Simulation summary

fourfold vacancy beside La in HfO2 at Δμ(O) = −1 eV was studied in VASP (PBEsol, Makov-Payne) (remark: Fermi level 2 eV below the conduction edge), where its energy of formation equals 4.23 eV. Y2O3 with a four-coordinated vacancy next to magnesium under Δμ(O) = −4.5 eV conditions was studied in VASP (PBEsol, Makov-Payne) (remark: Fermi level 2 eV below the conduction edge), where its energy of formation equals 1.91 eV.